DFT results

Crystal & System & Method & Remark & Stable charge with the Fermi level at the VBM of amorphous InGaZnO4 [e] & Stable charge with the Fermi level at the CBM of amorphous InGaZnO4 [e] \\
\hline
missing gallium atom with 3 added H near the interface of amorphous Al$_2$O$_3$ on amorphous InGaZnO$_4$ & within non-crystalline InGaZnO$_4$, 2.2 Å from interface no. 1 & TASK & one site in one model; shallow levels aren't counted; the passivant doesn't stay bonded at the defect; the defect moves or rebonds away from this site; includes a wider rearrangement of the stack; its depth differs with its charge & 2 & 0.00 \\
Cu on Ga's site near the interface of amorphous SiO2 on amorphous InGaZnO4 & 2.8 Å into the amorphous InGaZnO4 from interface 1 & hybrid DFT (HSE06) & one site in one model; shallow levels aren't counted; includes a wider rearrangement of the stack & 2 & -1 \\